Computed values

When F substituting for H (site 1 of 3) in FrRb4H5 (space group Immm) (1 in 15) is calculated with hybrid DFT (HSE06), the calculated largest spacing between adjacent energy levels near the Fermi level is 3.718 eV and the calculated electronic gap between occupied and empty levels is 3.718 eV.
When GdCo2Ge2 (gadolinium cobalt germanide) (space group I4/mmm) is calculated with DFT (PBEsol), the unit-cell edge length a is 3.909 Å and the unit-cell parameter c is 10.08 Å. In experiments on it, a = 3.996, c = 10.096 Å (CeAl2Ga2 type).
When ordered Ti2Si0.5Ge0.5WC4 (space group Cm) is calculated with DFT (r2SCAN), the crystal density is 6.258 g/cm3, the mean nearest-neighbour distance is 1.983 Å, the unit-cell edge length a is 22.53 Å, the unit-cell edge length b is 3.258 Å, the unit-cell parameter c is 5.643 Å and the β (conventional cell) is 104.5 °.
When ordered Ta2W2.5Mo0.5 (space group P4/mmm) is calculated with PET-MAD-S 1.6 (machine-learned potential), the lowest optical phonon frequency at Γ (imaginary shown as negative) is 42.15 cm-1.
We ran DFT (r2SCAN) on N substituting for C (site 1 of 2) in Mo2C (space group P-31m) (1 in 9) and found that its D(E) averaged from about 0.4 eV below to about 0.4 eV above EF is 0.645 states/eV per atom.
When ThOPo (space group P4/nmm) is calculated with optPBE-vdW (remark: doubtful: it includes the strain energy of another functional's geometry), the E_f is -2.6 eV/atom.
We ran DFT (r2SCAN) on a Sb_Sn center in ordered Sn0.2Ge0.8 (space group C2/m) (on 1 of 6 sublattice sites) and found that its unit-cell edge length a is 7.183 Å, its unit-cell edge length b is 4.140 Å, its unit-cell parameter c is 17.28 Å, its ⟨d⟩ from the doped site to its 4 NNs is 2.740 Å and its relative change in mean atomic volume is 0.760 %.
When a two-dimensional (2D) nanosheet of titanium(II) chloride (space group Fmm2) (layer count 1) is calculated with MACE-MPA-0+D3(BJ) (machine-learned potential), the energy of cleavage is 0.4 J/m^2.